DFT results

compound & system & functional & ¹⁴N quadrupole coupling constant e²qQ/h [MHz] & spin density integrated over the atom's Voronoi cell [electrons] \\
\hline
AlN & interstitial hydrogen atom paired with calcium substituting for aluminum (H$_{\mathrm{i}}$–Ca$_{\mathrm{Al}}$), charge +1, spin 1/2, about C1 symmetry, nucleus: N with 4 Al at 1.85 to 1.90 Å, 2.82 Å from the atom with the most spin & r2SCAN on HSE06 geometries & 0.19 & 0.063 \\